With r2SCAN, we obtain for As4 Ba2 Pd3 Rh1 (No. 115) an interband ε2 (0.5 eV) of 36, an interband ε2 (0.75 eV) of 29, an interband ε2 (1 eV) of 25, an interband ε2 (1.25 eV) of 25, an interband ε2 (1.5 eV) of 15 and an interband ε2 (2 eV) of 8.2.